DFT results

crystal; symmetry; case; theory; remark; result
InGaZnO4 (amorphous, quench rate = 270 K/ps); -; "Zn atom (bonded to 5 O; 2.72 Å from the defect) at interstitial H (charge -1; as a hydroxyl; nearest metals Zn at 2.5 Å, In at 2.5 Å, In at 2.7 Å, Zn at 2.7 Å and Zn at 2.8 Å)"; DFT (r2SCAN); "such values missed their lab check; a learned potential made the glass; the structure isn't a minimum in HSE06; it may ionize in a larger cell; metals trap two of the electrons, and in HSE06 such forms are almost never as stable as charge +1; includes a lasting rearrangement of the glass"; "quadrupole coupling C_Q of ⁶⁷Zn -10.8 MHz; field-gradient asymmetry η 0.71"
amorphous In-Ga oxide (In:Ga = 1:2); -; "O atom (bonded to 2 In and 2 Ga; to 1 In and 2 Ga without the defect; 2.99 Å from the defect) at an O vacancy (charge 0; the missing O was bonded to 1 In and 2 Ga; nearest metals Ga at 1.4 Å, Ga at 2.0 Å, In at 2.1 Å, Ga at 3.4 Å and Ga at 3.4 Å)"; LAK on r²SCAN geometries; "such values missed their lab check; a learned potential made the glass"; quadrupole coupling C_Q of ¹⁷O 2.94 MHz
gas-phase reaction Cu(dmap)2 → CuH(dmap) + CH3N(CH3)CH2C(CH3)O; -; dmap: 1-dimethylamino-2-propoxide; PBE0-D3(BJ); not checked against measurements; "reaction enthalpy at 298 K 196.6 kJ/mol; reaction entropy at 298 K and 1 bar 226 J/(mol K)"
rearranged NH2- and NH-terminated amorphous Si3N4 surface at an adsorbed HF coverage of 6.9 nm⁻²; -; reaction HF(g) → HF(surface, split or whole), cell area 1.16 nm²; HSE06//r²SCAN+rVV10; "not checked against measurements; a rebuilt layer, which a real surface needn't reach; its edge-sharing tetrahedra may be unusually reactive; one patch of a glass that a learned potential made"; "mean reaction energy (from zero up to this coverage) -1.61 eV; mean reaction energy (from 5.2 per nm² up to this coverage) -1.12 eV"
otherwise hydrogen-saturated 2×1 silicon (001) surface; -; "band of the Si-Si stretch of SiH3 bonded to Si (mixed with the motion of the slab's own bonds; one mode per cell) at the reacting site after the step Si2H6(g) → SiH3* + SiH3* (at neighbouring atoms of two dimers in one row (bare Si and bare Ge)), simulation cell of 2.4 nm²"; rev-vdW-DF2; "not checked against measurements; the product may have lower forms; less sure, as it couples to atoms that were held"; infrared intensity (per cell, field normal to the surface) 0.1 km/mol
Mo(110), with half a layer of O in threefold hollows (2×1); -; "N atom (in C3H3N2; bonded to H and 2 C) of reacted imidazole (split into C3H3N2 (on Mo) and H (on Mo)), coverage 0.89 per nm²"; RPBE ΔSCF on r²SCAN+rVV10 geometries; "its lab check passed, but had no case like this; other products may be lower"; core-level N 1s binding energy (from the Fermi level, calibrated to one measured line) 400.14 eV
fcc Ag Σ3 (22-1)/(001) [1-10] asymmetric tilt grain boundary; -; -; DFT (r2SCAN); not checked against measurements; "work of separation to the crystal's plain, relaxed faces 1.68 J/m²; work of cleaving the perfect crystal on the boundary's planes 2.05 J/m²"
methylated amorphous SiO2 with 2.8 Si-CH3/nm² and 1.4 OH/nm² (model of SiOCH); -; "RuO4 adsorbed on a full inhibitor layer of butyl(dimethylamino)dimethylsilane (bound by SiMe2(nBu)(NMe2) + H* → SiC6H15* + C2H7N; 0.7 per nm²), surface cell area 1.45 nm², p = 10 Pa"; transition-state theory on rev-vdW-DF2//r²SCAN+rVV10; "not checked against measurements; one patch of a glass that a learned potential made; the slab may have a lower form; with estimated vibrations"; log10 of the equilibrium fractional coverage by the intact molecule, ignoring reactions (250 °C) -8.9
a free-standing (101) film of 5 cation layers cut from tetragonal (P42/nmc) HfO2; -; indexed on a 3.6 × 3.6 × 5.2 Å cell, at +1.5% biaxial strain, bare; r²SCAN+rVV10; "not checked against measurements; it may have no barrier to the lower form; only metastable"; "surface energy (mean of both faces, relative to the equally strained crystal) 1.62 J/m2; energy relative to the bulk monoclinic (P21/c) phase without strain 604.8 meV per cation; energy above the lowest structure found for this film 31 meV per cation; magnitude of the difference between its faces' vacuum levels 0.02 eV"
elementary step CH3C* → CH3* + C* on the Mo/N termination of β-Mo2N(001); -; -; rev-vdW-DF2; not checked against measurements; reaction energy (each species adsorbed separately) -0.18 eV
gas-phase ion-pair formation e⁻ + Te(OMe)2 → Te(OMe)⁻ + OCH3⁺ (rearranged) + e⁻; -; -; B2GP-PLYP-D3(BJ)//ωB97X-D3(BJ); not checked against measurements; thermochemical threshold energy at 0 K 7.72 eV
one W atom filling a single Si vacancy 3.3 Å beneath the Ni/Si-terminated (010) facet of NiSi; -; shortest axis b, longest axis c; r²SCAN+rVV10 on rescaled rev-vdW-DF2 geometries; the same calculation in rev-vdW-DF2 missed its lab check on pure metals; "substitution energy (W taken from solid W, Si returned to solid Si) 2.61 eV; segregation energy (from the like site 5.0 Å deep, negative if this site is favored) -0.81 eV"
bare RuAl(110); -; "surface Ru atom (bonded to 6 Al and 4 Ru, and to Cl and Mo of the adsorbate; 0.3 Å above the adsorbate-free surface's top heavy atom) beside intact adsorbed MoO2Cl2, coverage 1.00 per nm²"; RPBE ΔSCF on r²SCAN+rVV10 geometries; "its lab check passed, but had no case like this; partly dissociated, with a bond stretched by over 18%; at best metastable, as a reacted form is lower"; core-level Ru 3d5/2 binding-energy shift (relative to the substrate's own line) 0.48 eV
Rb + Ru system (two neutral atoms in free space); -; positive sign corresponds to δ+ on Ru, lowest electronic state obtained; scalar-relativistic r²SCAN; -; "dipole moment (0.7 Å apart) 0.16 D; dipole moment (0.8 Å apart) -0.79 D; dipole moment (0.9 Å apart) -0.58 D; dipole moment (1 Å apart) 0.21 D; dipole moment (1.1 Å apart) 0.27 D; dipole moment (1.2 Å apart) 0.55 D"
hydroxylated (0001) surface of α-Al2O3 with a bridging OH density of 15.3 nm⁻²; -; "F atom (bonded to C; accepting an H bond from O; one of 2 alike) of intact adsorbed CF2, adsorption density 0.73 nm⁻²"; r²SCAN on r²SCAN+rVV10 geometries; -; "Bader charge of F (ground state) -0.71 e; Bader charge of F (with the core hole, counting its charge) 0.03 e; adsorbate's gain of Bader electrons with the core hole (which overstates the charge transfer) 0.24"
bare tungsten(110); -; "Mo(C6H6)2 adsorbed on a full inhibitor layer of acetylacetone (enol) (bound by Hacac → C5H7O2* + ½ H2; 2.7 per nm²), supercell area of 1.48 nm²"; transition-state theory on rev-vdW-DF2//r²SCAN+rVV10; "not checked against measurements; a structure isn't fully relaxed; with estimated vibrations"; "Arrhenius activation energy of molecular desorption (250 °C) 0.44 eV; log10 of the rate constant of molecular desorption in s⁻¹ (150 °C) 11.1; log10 of the rate constant of molecular desorption in s⁻¹ (250 °C) 12.2; log10 of the rate constant of molecular desorption in s⁻¹ (350 °C) 12.8"
Bi-doped Si (Fd-3m, 2.3×10²⁰ cm⁻³, 0.463 at.% substitutional Bi); -; neutral dopants arranged periodically, fixed undoped r2SCAN cell, without spin-orbit interaction; LAK on r²SCAN geometries; not checked against measurements; number of free electrons per dopant 1
adlayer of atomic Ni on Ni-terminated δ-Ni2Si(100) (axes b < a < c); -; A = 1.05 nm²; RPBE//rev-vdW-DF2; "not checked against measurements; the surface itself rearranges; lies above a mixture of thinner and denser layers in rev-vdW-DF2"; mean formation energy per adsorbate (19.1 per nm², against Ni(s)) 0.17 eV
bare (100) facet of NiO; -; reaction Ni* + TiCl4(g) → [1 Ti in Ni's place, with 2 Cl adsorbed]* + NiCl2(g) at a top Ni atom (originally bonded to 5 O), cell area 1.38 nm²; RPBE//r²SCAN+rVV10; not checked against measurements; reaction energy of the conversion -0.58 eV
Mg + Y system (two neutral atoms in free space); -; lowest state found, referenced to the free atoms; scalar-relativistic r²SCAN; not checked against measurements; "interaction energy (1.1 Å apart) 68.71 eV; interaction energy (1.2 Å apart) 47.82 eV; interaction energy (1.3 Å apart) 33.19 eV; interaction energy (1.4 Å apart) 23.21 eV; interaction energy (1.5 Å apart) 16.46 eV; interaction energy (1.6 Å apart) 11.90 eV"
vacancy-compensated Sc-doped HfO2 in the antipolar Pbca structure, 6.25% Sc on cation sites, 1.56% V_O on O sites; -; in-plane cell vectors of the polar phase's (001) plane scaled by -3% biaxial strain, own orientation of lowest energy, one special quasi-random Hf30Sc2O63 cell; DFT-PBEsol; not checked against measurements; energy relative to the polar Pca21 film -85.0 meV per formula unit
aqueous-phase [Ru(OH)4(H2O)2]−; -; octahedral, one unpaired electron; ωB97M-V/SMD//B3LYP-D4 with no outer waters; -; "lowest Wiberg bond order from Ru to hydroxide 0.47; highest Wiberg bond order from Ru to hydroxide 0.62; Wiberg bond order from Ru to water 0.22"
O-precovered Ru(0001) (0.25 ML, hcp sites, 2×2); -; "Si atom (bonded to 3 H and N; Si-N 1.74 Å; one of 2 alike) of intact adsorbed trisilylamine, adsorption density 0.99 nm⁻²"; r²SCAN ΔSCF on r²SCAN+rVV10 geometries; "not checked against measurements; at best metastable, as a reacted form is lower"; "core-level Si 2p3/2 binding-energy shift (relative to Si bonded to 3 H and N in gaseous SiH3(NSi2H6), after adding the adsorbate-free surface's work function) -0.82 eV; initial-state part of the Si 2p3/2 shift (relative to Si bonded to 3 H and N in gaseous SiH3(NSi2H6), after adding the adsorbate-free surface's work function) 1.70 eV; final-state (screening) part of the Si 2p3/2 shift (relative to Si bonded to 3 H and N in gaseous SiH3(NSi2H6), after adding the adsorbate-free surface's work function) -2.52 eV"
gas-phase ion-pair formation e⁻ + ZnEt(NHtBu) → ZnEt⁻ + NHtBu⁺ (rearranged) + e⁻; -; -; PBE0-D3(BJ)//ωB97X-D3(BJ); not checked against measurements; thermochemical threshold energy at 0 K 7.39 eV
CH3CH(CH3)NC(CH3)NC(CH3)CH3/Cu(111) adsorption system; -; -; detailed balance with unit sticking on rev-vdW-DF2; this method missed its lab check on binding energies; "log10 of the desorption rate constant in s⁻¹ (200 °C) 9.4; log10 of the desorption rate constant in s⁻¹ (300 °C) 11.2; log10 of the desorption rate constant in s⁻¹ (400 °C) 12.4"
an isolated pair of neutral Ar and Ag atoms; -; lowest electronic state found, classical scattering by the repulsive part of the potential, by centre-of-mass energy; scalar-relativistic MP2; not checked against measurements; "momentum-transfer cross section (at 100 eV) 4.02 Å²; momentum-transfer cross section (at 300 eV) 2.45 Å²; momentum-transfer cross section (at 1000 eV) 1.32 Å²; momentum-transfer cross section (at 3000 eV) 0.648 Å²"
gaseous TaCl3(OMe); -; name: trichloro(methoxo)tantalum; ωB97M-V without VV10//ωB97X-D3(BJ); not checked against measurements; mean static electronic polarizability 15.5 Å³
monoclinic NaGe6As6; C2/m; r2SCAN-relaxed structure, b < c < a; r²SCAN with spin–orbit coupling + Boltzmann transport with a constant mean free path; not checked against measurements; "transverse orbital magnetoresistance Δρ/ρ (averaged over three axes, with field times mean free path at 100 T nm) 2.0 %; transverse orbital magnetoresistance Δρ/ρ (averaged over three axes, with field times mean free path at 1000 T nm) 60 %; longitudinal orbital magnetoresistance Δρ/ρ (averaged over three axes, with field times mean free path at 100 T nm) 0.96 %; longitudinal orbital magnetoresistance Δρ/ρ (averaged over three axes, with field times mean free path at 1000 T nm) 22 %"
Si-N bond breaking by H2O in the water-solvated Si(CH3)(NH2)2-NHSiH3 cluster model of SiCN; -; 3 additional explicit water molecules, pure water, associative mechanism; LC-ωPBE-D3(BJ)/SMD//B3LYP-D4; this method missed its lab check; "Gibbs energy of the fourth transition state relative to the separated reactants (Si-N breaks, 25 °C) 17.6 kJ/mol; Gibbs energy of the product complex relative to the separated reactants (25 °C) -40.2 kJ/mol"
bare cobalt(0001); -; "reaction Ru(tmm)(CO)3 → Ru(tmm)(CO)2* + CO* (Ru(tmm)(CO)3 = tricarbonyl(trimethylenemethane)ruthenium) at a full inhibitor layer of aniline (bound by aniline → C6H6N* + ½ H2; 2.0 per nm²), supercell area of 1.47 nm²"; optB88-vdW//r²SCAN+rVV10; "not checked against measurements; the inhibitors move aside, over an unknown barrier"; reaction energy (from the separated reactants to the adsorbed products) -2.23 eV
gaseous tetrakis(tert-butoxo)hafnium (Hf(OtBu)4); -; "C atom (bonded to 3 H and C; one of 12 alike), free molecule"; RPBE ΔSCF on r²SCAN+rVV10 geometries; its lab check passed, but lacked some of these elements; "core-level C 1s binding energy (from the vacuum level, calibrated to one measured line) 289.99 eV; core-level C 1s binding-energy shift (relative to C bonded to 4 H in gaseous CH4) -0.85 eV"
the gas-phase dissociative electron attachment e⁻ + SbF2Br → SbF2 + Br⁻; -; -; r²SCAN-D4//ωB97X-D3(BJ); not checked against measurements; thermochemical threshold energy at 0 K -0.21 eV